Simulation summary

Task: estimate the r²SCAN ΔSCF result for an In atom (neighbours O at 2.11, 2.17, 2.18 and 2.27 Å; H at 1.81 Å; nearest metal Zn at 3.00 Å; 1.81 Å from the defect) at an O vacancy holding two H (charge 0; as two H on metals; the missing O was bonded to 4 In; nearest metals In at 2.1 Å, In at 2.3 Å, In at 2.3 Å, In at 2.5 Å and Zn at 3.5 Å) in low-density amorphous InGaZnO4 (5.53 g/cm³) (remark: not checked against measurements; a learned potential made the glass; the structure isn't a minimum in HSE06).
Answer: core-level In 3d binding-energy shift (relative to its element's mean in the defect-free film) 0.07 eV

Q: What does ωB97M-V//ωB97X-D3(BJ) give for the gas-phase dissociative electron attachment e⁻ + Mo(O2CH) → Mo⁻ + O2CH (remark: not checked against measurements)?
A: The thermochemical threshold energy at 0 K is 3.18 eV.